First-principles data

r²SCAN predicts that a Ga atom (bonded to 4 O at 1.82 to 1.88 Å) (the lower in coupling of 2 such) in amorphous Ga-Zn oxide (Ga:Zn = 2:1) (defect-free, quenched sample 6) (remark: such values missed their lab check; a learned potential made the glass) has a ⁷¹Ga quadrupolar coupling constant C_Q of -6.8 MHz and an EFG asymmetry parameter η of 0.71. LAK on r²SCAN geometries gives a Ga atom (with a share of the trapped electrons; neighbours O at 1.88, 1.91 and 1.94 Å; nearest metal Ga at 2.76 Å; 1.49 Å from the defect) at an O vacancy with one H 2.4 Å away (charge -1; as H on metal; the missing O was bonded to 3 Ga; the metals nearest to the vacant site are Ga at 1.5 Å, Ga at 1.7 Å, Ga at 2.1 Å, Ga at 3.1 Å and Zn at 3.4 Å) in amorphous gallium-zinc oxide (5:1 Ga:Zn) (remark: such values missed their lab check; a learned potential made the glass; metals trap two of the electrons) a ⁷¹Ga quadrupolar coupling constant C_Q of -16.9 MHz and an EFG asymmetry parameter η of 0.81. HSE06 on r²SCAN geometries predicts that a Ga atom (bonded to 4 O at 1.82 to 1.87 Å) in amorphous-phase Ga2O3 (no defects, quench #7) (remark: such values missed their lab check; a learned potential made the glass) has a ⁷¹Ga quadrupolar coupling constant C_Q of -14.9 MHz.